Simulation summary

Interstitial Cr in HfB2 [P6/mmm] was studied in RPBE on r2SCAN geometries (remark: not checked against measurements; may not be converged with the cell's size; it pushes an atom of B off its site), where its solution energy of Cr relative to bulk Cr equals 9.56 eV. Within RPBE, P substituting for Ru at the RuAl(110)/Si-terminated 3C-SiC(111) coincidence interface (areal solute density 1/1.64 nm⁻², commensurate 13:20 surface cells, θ = 16.1°, ε(SiC) = 0.8%, -1.3%) (remark: not checked against measurements; an idealized interface, with no sites tried inside the SiC) is found to have a solute segregation energy to the energetically preferred site from a substitutional site in bulk RuAl (negative if bound) of -0.85 eV. Within PBE0-D3(BJ) on r2SCAN+rVV10 geometries, the reaction Zr-O + H2S → Zr-SH + H-O of one molecule with one Zr-O bond in amorphous ZrO2 (at the bond with the lowest transition state found) (remark: barely checked against measurements; a learned potential made the glass; probably about 0.2 eV too low, to judge by coupled cluster on molecules; the search is unsure in glasses with a metal; the molecule may have easier ways to react; the attacked bond doesn't fully break; includes the molecule's move from another atom, where it may react more easily) is found to have an E_act with respect to the molecule's most favorable state next to the bond of 0.24 eV. Within HISS, interstitial H near SiO2-covered polar faces of Al0.25Ga0.75N (1.5 Å into the a-SiO2 layer from interface 1 with the (0001) metal face of Al0.25Ga0.75N, bonds to 1 O when charged +1, to 1 Ga when charged -1) (remark: one site in one model; the H stays a proton, with its electrons on the stack's own atoms; the same calculation in HSE06 missed its lab check) is found to have an effective correlation energy U_eff at charge state 0 of -1.81 eV. Substitutional chromium on the titanium site (Cr_Ti) in antiferrodistortive SrTiO3 (charge -1, spin 3/2, about C1 symmetry, nucleus: O with 1 Ti at 1.90 Å, 1 Cr at 1.97 Å and 3 Sr at 2.65 to 2.75 Å, 1.97 Å from the atom with the most spin, mean of 3 alike) was studied in HSE06 (remark: some of the distortion may be the host's own; its structure isn't quite that of the measured centre), where its local p-channel spin population (PAW-sphere projection) equals 0.001 electrons. Within LAK on r2SCAN geometries, an O atom (neighbours In at 2.02 Å (which has 5 O), In at 2.03 Å (6 O), Zn at 2.09 Å (5 O); 3.99 Å from the defect) at an O vacancy (charge +2; the missing O was bonded to 4 In; nearest metals In at 2.0 Å, In at 2.6 Å, In at 2.6 Å, In at 2.7 Å and In at 3.6 Å) in amorphous mixed oxide of indium, gallium and zinc in the atomic proportions 4:1:1 (remark: such values missed their lab check; a learned potential made the glass; includes a lasting rearrangement of the glass; the sign means little, as η is near 1) is found to have a NQCC C_Q for ¹⁷O of 3.50 MHz and an asymmetry parameter η of the electric field gradient tensor of 0.99. C2H5 adsorbed on the (111) face of rhodium after preadsorption of 1.9 C5H4CH3 groups per nm² (lateral cell area: 1.57 nm²) was studied in RPBE//rev-vdW-DF2 (remark: the same calculation in rev-vdW-DF2 missed its lab check on clean surfaces; the clean surface's cell may differ in width), where its change in adsorbate binding energy from the clean surface (positive = weakened, negative = strengthened) equals 0.19 eV. The etch step (*Ge)3GeH + I(g) → (*Ge)3Ge• + HI(g) (I• taking H) on Ge(111) with a monolayer of H (one on each outermost Ge atom) (1.25 nm² slab model) was studied in HSE06-D3(BJ)//r2SCAN+rVV10 (remark: this method missed its lab check on barriers; a barrierless path may exist; a lower path may exist; its electronic state is in doubt; no saddle was found; semilocal DFT tends to lower or remove radicals' barriers), where its Ea (from the adsorbed state) equals 0.46 eV. Within r2SCAN+rVV10, a 3-atom Mg cluster on hydroxylated monoclinic HfO2(-111), with 2.3 terminal OH and 2.3 bridging OH per nm² (lowest form found, unreacted with the surface) (remark: this method missed its lab check) is found to have a per-atom dissociation energy of the supported cluster into isolated adatoms of 0.31 eV, a formation energy per atom with respect to bulk metal of 0.65 eV and a binding energy per atom relative to free atoms (positive = bound) of 1.17 eV. Sb solute in WSi2 [I4/mmm, #139] (chemical potentials bounded by the elemental phases or spontaneous vacancy formation, competing compounds not considered) was studied in PBEsol on r2SCAN geometries (remark: not checked against measurements; may not be converged with the cell's size; this route is in doubt), where its equilibrium interstitial diffusion activation energy Q in the W-rich limit, measured from its lowest-energy site equals 9.64 eV and its equilibrium interstitial diffusion activation energy Q in the Si-rich limit, measured from its lowest-energy site equals 8.97 eV. Within TASK on r2SCAN geometries, Al-doped GaP (F-43m, 7.7×10²⁰ cm⁻³, 3.12% of Ga sites substituted) (periodic neutral impurities, r2SCAN lattice of the undoped host, spin-orbit coupling neglected) (remark: not checked against measurements) is found to have a free carriers per dopant in the host bands of 0.00. Within PBEsol, the band of the Al-O stretch of OH bonded to Al and In (mixed with the Al-O stretch of OH bonded to Al and Zn; one mode per cell) at the reacting site after the step O-AlCl2* + H2O → O-AlCl(OH)* + HCl (earlier: AlCl3 monomer binds at O-H and loses Cl as HCl) on OH-terminated amorphous InGaZnO4 (6.9 OH nm⁻²) (A_cell = 1.2 nm²) (remark: one small patch, and a learned potential made the glass; the product may have lower forms) is found to have an average length of the stretching bonds of 1.802 angstrom. zinc-blende-type ZnS alloyed with Cd at a cation fraction of 4.17% (stress-free, Zn46Cd2S48 SQS supercell, one configuration) was studied in HSE06 on r2SCAN+rVV10 geometries (remark: not checked against measurements), where its VBO vs. wurtzite phase, anion-site alignment equals -0.02 eV and its conduction-band offset relative to the wurtzite phase, aligned at the anions equals -0.08 eV. An O atom (bonded to 3 Al at 1.77 to 1.86 Å; 2.4 Å from the defect's centre; 2.9 Å into the amorphous Al2O3 from the interface) at an O vacancy (charge -2; 5.2 Å into the amorphous Al2O3 from the interface) in a stack of amorphous SiO2 with an amorphous Al2O3 overlayer was studied in PBEsol ΔSCF on HSE06 geometries (remark: atoms' shifts narrowly missed their lab check; one small model of the interface), where its ΔEB(O 1s) referenced to the average line position inside the a-Al2O3 layer without the defect equals -0.25 eV, its oxygen 1s chemical shift excluding final-state screening, referred to the average photoemission line inside the amorphous Al2O3 film without the defect equals -0.16 eV and its final-state contribution to the O 1s core-level shift relative to the mean line inside defect-free amorphous Al2O3 equals -0.09 eV. the aqueous cleavage of the Si-O bond of SiF3-OGa(OH)2(H2O) (a cluster model of a silicate of Ga) by OH⁻ (3 further explicit waters, etchant at 1 mol/L, associative path) was studied in LC-ωPBE-D3(BJ)/SMD//B3LYP-D4 (remark: this method missed its lab check; the vibrations don't confirm a saddle; includes the metal's uptake of water; the metal may hold too few waters; forms with a further bridge, which can be much lower, were left out), where its Gibbs free energy of TS4 (Si–O cleavage and H transfer) relative to the separated reactants at 25 °C equals -31.7 kJ mol⁻¹. The reaction W-O + HF → W-F + H-O of one molecule with one W-O bond in amorphous WO3 (at one 1.76 Å bond picked for a low product, with the attacked W bonded to 5 O, and the leaving O to 2 W at an angle of 126° to the bond) was studied in PBE0-D3(BJ) on r2SCAN+rVV10 geometries (remark: the same calculation in r2SCAN+rVV10 missed its lab check on reaction energies; a learned potential made the glass; its cells are open ones, with large voids; the search is unsure in glasses with a metal; the molecule falls apart with no barrier), where its energy of the product minus that of the free molecule plus the empty glass equals -1.00 eV. Within ωB97M-V/SMD//B3LYP-D4, the aqueous reaction SiF2NH(SiH2NH)3 (ring cluster model of silicon nitride) + H3O⁺ with acid hydrolysis of the Si–N bond at SiF2-NH (3 extra explicit H2O, [etchant] = 1 M, associative pathway) (remark: this method missed its lab check; ωB97M-V's Si-N barriers are far below those from measured etch rates) is found to have a ΔE‡_elec(gas) contribution to ΔG‡ (25 °C) of -56.6 kJ mol⁻¹, a solvation part of ΔG_act (continuum model, T = 25 °C) of 46.9 kJ mol⁻¹, a ΔZPE‡ at 25 °C of 9.0 kJ mol⁻¹, a thermal contribution to the activation enthalpy (excluding zero-point energy) at 25 °C of 0.5 kJ mol⁻¹ and a −TΔS‡ at 25 °C of 53.2 kJ mol⁻¹. Within DD-RSH-CAM, substitutional calcium on the zinc site (Ca_Zn) in MgZn7Se8 [F-43m, #216] (ordered alloy, Wyckoff position 4b, coordinated by 4 Se at an average distance of 2.47 Å) (remark: a charge may not be stable; a further charge may be stable) is found to have a highest stable defect charge state of 2 e and a minimum stable charge state of 0.00 e. Within r²SCAN, substitutional bromine on the fluorine site (Br_F) in fluorite CaF2 is found to have a nearest-neighbour Br–F distance, charge state +2 of 1.97 angstrom, a Δr(Br) from the lattice site, q = +2 of 0.19 angstrom, a nearest-neighbour Br–F distance, charge state +1 of 2.49 angstrom, a Δr(Br) from the lattice site, q = +1 of 0.00 angstrom, a nearest-neighbour Br–Ca distance, charge state 0 of 2.61 angstrom and a Δr(Br) from the lattice site, q = 0 of 0.01 angstrom. Within ωB97M-V/SMD//B3LYP-D4, In–N bond cleavage in InCl2(H2O)-NHIn(OH)2(H2O) (a cluster model of InN) by OH⁻ in aqueous solution (microsolvated by 3 additional H2O, c(etchant) = 1 mol/L, bond hydrolysis) (remark: this method missed its lab check; includes the metal's uptake of water; the metal may hold too few waters; forms with a further bridge, which can be much lower, were left out) is found to have a Gibbs free energy of association of the separated reactants into the reactant complex at 25 °C of -62.3 kJ mol⁻¹, a Gibbs energy of the activated complex for indium–nitrogen bond rupture minus that of the isolated reactants at 25 °C of -4.3 kJ mol⁻¹ and a ΔGPC relative to isolated reactants (T = 25 °C) of -73.5 kJ mol⁻¹. Within r2SCAN ΔSCF on r2SCAN+rVV10 geometries, a C atom (in C5H7O2; bonded to O and 2 C; one of 2 alike) of reacted acetylacetone (enol) (split into C5H7O2 (on Si) and H (on Si)) on clean Si(111)(2×2), adatom–rest-atom model (adsorbate coverage of 0.65 per nm²) (remark: not checked against measurements; the real surface's full reconstruction is left out; other products may be lower) is found to have an initial-state part of the C 1s shift (relative to C bonded to O and 2 C in gaseous Hacac, C-O 1.25 Å, C-C 1.43 to 1.50 Å) of 1.85 eV. Within RPBE//r2SCAN+rVV10, the reaction Al(CH3COO)2* + F* → Al vacancy + AlF(CH3COO)2(g) at a top Al atom (originally bonded to 5 F) on α-AlF3(01-12), 5c site (A = 1.92 nm² per surface cell) (remark: not checked against measurements; a state may be metastable) is found to have an E_des of the etch product of 2.65 eV. Within PBEsol ΔSCF on r2SCAN+rVV10 geometries, a surface Pt atom (bonded to H and 9 Pt, and to 2 B of the adsorbate; 0.2 Å above the adsorbate-free surface's top heavy atom) beside reacted B2H6 (split into B2H3 (on Pt) and 3 × H (on Pt)) on adsorbate-free Pt (111) facet (adsorbate coverage of 0.94 per nm²) (remark: its lab check passed, but had no case like this; other products may be lower) is found to have a Pt 4f7/2 core-level binding energy relative to EF (calibrated against one experimental peak) of 71.94 eV and an EB(Pt 4f7/2) − EB(substrate Pt 4f7/2) of 0.88 eV. Al(C2H5)2Cl on Al/Ru-terminated RuAl(110) was studied in rev-vdW-DF2 (remark: this method missed its lab check on binding energies; some starts fell apart, so it may be short-lived), where its ΔG of adsorption at 200 °C and a pressure of 10 Pa, harmonic adsorbate model equals -0.91 eV, its ΔG of adsorption at 300 °C and a pressure of 10 Pa, harmonic adsorbate model equals -0.61 eV and its ΔG of adsorption at 400 °C and a pressure of 10 Pa, harmonic adsorbate model equals -0.31 eV.